Calculated properties

Y3GeN (Pm-3m), on the lattice of La3GeN by HSE06 → mean density of states in a window of roughly ±0.2 eV centred on EF 0.568 states/eV per atom